Simulation summary

When the point defect $\mathrm{Pb_{Sn}}$ in SnTiO$_{3}$ in No. 2 (1 out of 6) is calculated with r2SCAN+rVV10, the substitution energy is -0.1 eV.